At the r²SCAN level, Ni dopant on the Si lattice site at the Shockley partial with 90° between its line and Burgers vector in Si (Fd-3m, #227) (Burgers vector 1/6⟨112⟩, line along ⟨110⟩, glide plane (111), core structure: glide set, with the single-period reconstruction, one defect per 15.4 Å of line) shows a shortest bond length of Ni at the dislocation core in the 0 charge state of 2.21 Å, a Löwdin atomic charge of Ni at the dislocation core (defect charge state 0) of 0.53 e, a core-centre distance of the minimum-energy site, charge 0 of 1.1 Å and a ΔV/V (Voronoi) of its most favorable site in the clean core (q = 0) of -1.2 %.
According to r²SCAN, interstitially incorporated Ni in amorphous Zr2Al2O7 (in the +2 charge state, mean over the most stable site of each cell) (remark: this method missed its lab check; a learned potential made the glass) has a nearest-neighbour distance from Ni of 1.98 Å.
At the r²SCAN level, Ni_Si substitutional defect at a 90° Shockley partial with C core in SiC (F-43m, #216) (Burgers vector 1/6⟨112⟩, line along ⟨110⟩, glide plane (111), core structure: glide set, with the double-period reconstruction, one defect per 12.3 Å of line) shows a dNN(Ni), bulk, q = -1 of 1.98 Å, a net charge on the nickel atom from Löwdin population analysis, for the bulk defect with total charge -1 of 1.12 e and a Hirshfeld μ(Ni), bulk site, charge state -1 of 1.56 Bohr magnetons.
At the r²SCAN level, substitutional Ni on the Ga site at the Ga core of the undissociated 60° dislocation in gallium arsenide GaAs (F-43m, #216) (Burgers vector 1/2⟨110⟩, line along ⟨110⟩, glide plane (111), core structure: glide set, with a 5/7 ring and a single period, one defect per 16.0 Å of line) shows a dNN(Ni), bulk, q = -1 of 2.35 Å, a net charge on the nickel atom from Löwdin population analysis, for the bulk defect with total charge -1 of 0.81 e and a Hirshfeld μ(Ni), bulk site, charge state -1 of 1.25 Bohr magnetons.
At the r²SCAN level, an extra Ni atom in amorphous SiO2 of low density (charge +2, mean over cells' lowest sites) (remark: this method missed its lab check; the glass is a bond-switching model) shows a nearest-neighbour distance from Ni of 1.98 Å.
At the r²SCAN level, interstitially incorporated Ni in amorphous La2O3 (in the +2 charge state, mean over the most stable site of each cell) (remark: this method missed its lab check; a learned potential made the glass) shows a nearest-neighbour distance from Ni of 1.89 Å.
At the r²SCAN level, interstitially incorporated Ni in amorphous GeO2 (in the +3 charge state, mean over the most stable site of each cell) (remark: this method missed its lab check; a learned potential made the glass; charge or spin leaves the guest in some cells; an electronic state is unsure) shows a nearest-neighbour distance from Ni of 1.93 Å.
At the r²SCAN level, interstitially incorporated Ni in amorphous Ga2O3 (in the +2 charge state, mean over the most stable site of each cell) (remark: this method missed its lab check; a learned potential made the glass) shows a nearest-neighbour distance from Ni of 1.91 Å.
At the r²SCAN level, an interstitial Ni solute atom in amorphous Si:H with c_H = 10 at.% (in the 0 charge state, mean over the most stable site of each cell) (remark: this method missed its lab check; a learned potential made the glass) shows a nearest-neighbour distance from Ni of 2.01 Å.